According to TM, Fe6NiPtN2 (Fm-3m) has an enthalpy of formation of -0.10 eV/atom.
At the BEEF-vdW level, Cu3 Ge2 Sr1 (P63/mmc, no. 194) shows a DOS within ~0.4 eV of EF of 0.393 states/eV per atom.
At the r2SCAN+SOC level, As1 Sc1 Te1 (P4/nmm, no. 129) (remark: doubtful: it includes the strain energy of another functional's geometry) shows an enthalpy of formation of -1.10 eV/atom.
At the PET-OMat-S (machine-learned potential) level, a neutral cadmium antisite on the zinc site (site 2 of 2) in Cd1 Mg3 Se6 Zn2 (Cm, no. 8) (pure-element reservoirs, 36-atom supercell) shows a ΔEf of 0.13 eV.
According to PBEsol+U, oxygen-site phosphorus in fluorite PuO2 (6.25% P doping) (remark: doubtful: the cells may be in different spin or electronic states, so their differences needn't come from the stated change) has a DOS within ~0.4 eV of EF of 0.599 states/eV per atom, a spin polarisation in the vicinity of the Fermi level of 47.42 %, a total magnetic moment per cell of 31.47 μ_B and a highest spin moment of any atom of 4.146 μ_B.
According to DFT-r2SCAN, the (11-20) surface plane of Al1 Lu1 Mg1 O4 (R3m, no. 160) (5.0 Å thick) has an EA of 1.81 eV.
At the DFT-PBEsol level, a neutral indium antisite on the rhodium site in In1 Mn1 Rh2 (P4/mmm, no. 123) (-1% biaxial (001) strain, 32-atom supercell, elemental reference states) shows a ΔEf of 1.44 eV.
According to SevenNet-0+D3(BJ) (machine-learned potential), a neutral Bi vacancy (site 1 of 3) in Sc2Bi3SbTe9 (P1) (30-atom cell, from the pure elements) has a ΔEf of 1.22 eV.